Simulation summary

formula & space group & case & method & strong optical absorption onset E$_{onset}$ at 10 μm⁻¹ [eV] & reflectance R at λ = 589 nm [%] & index of refraction at 589 nm & imaginary part of the refractive index at 589 nm & index of refraction at 193 nm & imaginary part of the refractive index at 193 nm \\
\hline
Rb2TlCl5 & I4mm & on the lattice of Cs2TlCl5 & HSE06 hybrid DFT & 4.253 & 5.915 & 1.643 & 0.000 & 1.770 & 0.985 \\
perovskite cadmium metatitanate & Pnma & ε = +1.6% along [001], all other strain components zero & EV93 & 2.688 & 24.41 & 2.953 & 0.000 & 1.847 & 1.313 \\